DFT results

We ran r2SCAN+U+rVV10 on Cs3AgMn2Br8 [P-3m1] and found that its heat of formation is -1.47 eV per atom.
We ran r²SCAN on NaMgP [P4/nmm] and found that its heat of formation is -0.77 eV per atom.